First-principles data

α-cristobalite SiO₂(101) terminated by 4.9 non-geminal single silanol groups per nm², reaction O-Hf(MeCp)2(OMe)* + H2O + H2O → O-Hf(MeCp)2(OH)* + MeOH + H2O (co-reactant's ligand exchange; following O-H* + Hf(MeCp)2Me(OMe) → O-Hf(MeCp)2(OMe)* + CH4; the grafted Hf is bonded to one O of the surface), surface supercell of 1.63 nm²
functional: r2SCAN+rVV10
remark: this method missed its lab check on barriers; a higher saddle may lie on the way
activation energy from the adsorbed state: 0.84 eV
E_TS − E(separated reactants): -0.42 eV
reverse reaction barrier relative to the adsorbed product state: 0.13 eV
overall reaction barrier, maximum energy rise from any state to a subsequent state, including product desorption: 1.60 eV

otherwise H-covered Si(110), reaction SiCl3* + H* → SiCl2* + HCl(g) (elimination from an adsorbed fragment; the group's Cl leaves with the other site's H, and its Si atom bonds to that site) at two bonded surface atoms (Si-SiCl3 and Si-H), 1.25 nm² cell
functional: r2SCAN+rVV10
remark: not checked against measurements
E_a: 2.99 eV
reverse barrier height measured from the adsorbed product state: 0.69 eV